formula & system & method & remark & relative energy (wurtzite film = 0) [meV per formula unit] \\
\hline
layered hexagonal Al$_{0.67}$Sc$_{0.33}$N doped with 16.7 cat% Y, held flat & epitaxial constraint: wurtzite-phase (0001), biaxial strain +2%, single quasirandom configuration, Al$_{24}$Sc$_{16}$Y$_8$N$_{48}$ & r2SCAN+rVV10 & not checked against measurements & 95.6 \\